[r²SCAN+rVV10] DyCo(CN)6·4H2O in #63: rms displacement at 298 K (N, a) = 0.151 Å, rms displacement at 298 K (N, b) = 0.160 Å, rms displacement at 298 K (N, c) = 0.137 Å, rms displacement at 298 K (H, a) = 0.258 Å, rms displacement at 298 K (H, b) = 0.220 Å, rms displacement at 298 K (H, c) = 0.187 Å
[r²SCAN+rVV10] Ba2ZnS3 in #62: rms displacement at 298 K (Ba, a) = 0.097 Å, rms displacement at 298 K (Ba, b) = 0.096 Å, rms displacement at 298 K (Ba, c) = 0.101 Å, rms displacement at 298 K (Zn, a) = 0.097 Å, rms displacement at 298 K (Zn, b) = 0.113 Å, rms displacement at 298 K (Zn, c) = 0.096 Å
[DFT (r2SCAN)] BaB4O7 in Pnma: rms displacement at 298 K (O, a) = 0.065 Å, rms displacement at 298 K (O, b) = 0.063 Å, rms displacement at 298 K (O, c) = 0.064 Å
[r²SCAN+rVV10] CsAu3Se2 in P-3m1: rms displacement at 298 K (Cs, c) = 0.212 Å, rms displacement at 298 K (Cs, perpendicular to c) = 0.181 Å, rms displacement at 298 K (Au, c) = 0.178 Å, rms displacement at 298 K (Au, perpendicular to c) = 0.185 Å, rms displacement at 298 K (Se, c) = 0.170 Å, rms displacement at 298 K (Se, perpendicular to c) = 0.182 Å
[DFT (r2SCAN)] Al5O8 in P63mc: rms displacement at 298 K (Al, c) = 0.066 Å, rms displacement at 298 K (Al, perpendicular to c) = 0.059 Å, rms displacement at 298 K (O, c) = 0.066 Å, rms displacement at 298 K (O, perpendicular to c) = 0.063 Å
[r²SCAN+U] ZnIn2VO6 in #1: rms displacement at 298 K (V, a) = 0.066 Å, rms displacement at 298 K (V, b) = 0.062 Å, rms displacement at 298 K (V, c) = 0.067 Å, rms displacement at 298 K (O, a) = 0.075 Å, rms displacement at 298 K (O, b) = 0.077 Å, rms displacement at 298 K (O, c) = 0.082 Å
[DFT (r2SCAN)] CsGdP4O12 in P21/c: rms displacement at 298 K (P, a) = 0.077 Å, rms displacement at 298 K (P, b) = 0.075 Å, rms displacement at 298 K (P, c) = 0.074 Å, rms displacement at 298 K (O, a) = 0.101 Å, rms displacement at 298 K (O, b) = 0.102 Å, rms displacement at 298 K (O, c) = 0.101 Å
[DFT (r2SCAN)] YTiSbO6 in #163: rms displacement at 298 K (O, c) = 0.080 Å, rms displacement at 298 K (O, perpendicular to c) = 0.076 Å
[r²SCAN+rVV10] SbTe in #164: rms displacement at 298 K (Sb, c) = 0.148 Å, rms displacement at 298 K (Sb, perpendicular to c) = 0.110 Å, rms displacement at 298 K (Te, c) = 0.118 Å, rms displacement at 298 K (Te, perpendicular to c) = 0.100 Å
[DFT (r2SCAN)] CaAgScF6 in P42nm: rms displacement at 298 K (F, c) = 0.140 Å, rms displacement at 298 K (F, perpendicular to c) = 0.169 Å
[DFT (r2SCAN)] Ba4Al5 in #194: rms displacement at 298 K (Ba, c) = 0.123 Å, rms displacement at 298 K (Ba, perpendicular to c) = 0.116 Å, rms displacement at 298 K (Al, c) = 0.106 Å, rms displacement at 298 K (Al, perpendicular to c) = 0.111 Å
[DFT (r2SCAN)] Mg2(SeO3)F2 in #62: rms displacement at 298 K (Mg, a) = 0.077 Å, rms displacement at 298 K (Mg, b) = 0.078 Å, rms displacement at 298 K (Mg, c) = 0.078 Å, rms displacement at 298 K (Se, a) = 0.073 Å, rms displacement at 298 K (Se, b) = 0.064 Å, rms displacement at 298 K (Se, c) = 0.073 Å